Calculated properties

- Cu₂Pt₉Mo [P4/mmm, No. 123]: r²SCAN absorption of a small sphere in water (400 to 700 nm) 9.9 μm²/μm³, absorption of a small sphere in water (700 to 1350 nm) 2.2 μm²/μm³
- CaHfP₂O₈ [Pnma, No. 62]: r²SCAN quadrupole coupling size (Hf) 1216 MHz, highest NQR line (Hf) 248 MHz